Sn3PtS6Se2 in Cm, no. 8, under 3 GPa; PET-MAD-S 1.6+D3(BJ) (machine-learned potential); cell volume per atom 21.0 Å³ per atom
WV3N4 in P-3m1, no. 164; GFN1-xTB (tight binding); cell volume per atom 8.4 Å³ per atom
MgLaScO4 in I4mm, no. 107; r²SCAN; cell volume per atom 12.3 Å³ per atom
ZnAl2 in P-3m1, no. 164, -3% (0001) biaxial strain; r²SCAN (remark: doubtful: the k-mesh, or the interpolation on it, may be too coarse); cell volume per atom 15.0 Å³ per atom
Sc9Ni5Ge8 in Immm, no. 71; GGA-PBE; cell volume per atom 17.1 Å³ per atom
AuSbTe2 in P3m1, no. 156; SevenNet-0 (machine-learned potential); cell volume per atom 36.5 Å³ per atom
CdZn3S3Se in Cm, no. 8, -0.8% (001) biaxial strain; PET-MAD-S 1.6 (machine-learned potential); cell volume per atom 21.6 Å³ per atom
Hg2SSe in Cc; PET-OMat-S+D3(BJ) (machine-learned potential); cell volume per atom 27.7 Å³ per atom